Calculated properties

According to r2SCAN+rVV10, Cl3IK2Pt (Amm2) has a hull distance of 50 meV atom⁻¹, a cohesive energy Ec of 3.37 eV per atom, a density of 3.97 g/cc and a ΔHf (incl. SOC) of -1.445 eV per atom.
At the r2SCAN level, Ge2Ir4Sc (P42/mnm) shows a minimum iridium–germanium bond distance d_min of 2.44 Å and a minimum scandium–germanium bond distance d_min of 2.90 Å.
According to r2SCAN+rVV10, C20H16N6O8S2 (P-1) has an electron mass 9° off the [111] direction of 18 m_0 and an electron mass 24° off the [1−10] direction of 36 m_0.
At the r2SCAN level, Sr2Ag9Zn6 (P6/mmm) shows a formation energy from the elements of -0.08 eV per atom.